Computed values

| crystal | symmetry | theory | CIELAB L* | a* (+ red, − green) | CIE 1976 colour parameter b* | lowest of the three principal plasma energies [eV] |
|---|---|---|---|---|---|---|
| Ti3Si2N6 | #164 | r²SCAN | 39 | 21 | -19 | 0.12 |